{"formula": "Al1 Bi1 Cr2", "sg": "P21", "xc": "DFT (LDA)", "formation energy per atom [eV atom⁻¹]": 0.52}
{"formula": "C7 Ta4 Ti2 W1", "sg": "Cm", "xc": "PET-MAD-S 1.6 (machine-learned potential)", "formation energy per atom [eV atom⁻¹]": -0.73}
{"formula": "C3 Nb3 Ta1", "sg": "R3m", "xc": "DFT-r2SCAN", "formation energy per atom [eV atom⁻¹]": -0.67}
{"formula": "InS (indium monosulfide)", "sg": "F-43m", "xc": "PET-OMat-S (machine-learned potential)", "remark": "doubtful: it includes the strain energy of another functional's geometry", "formation energy per atom [eV atom⁻¹]": -0.27, "measured": "InS (Pnnm): formation enthalpy = -33 kcal/mol (298 K)"}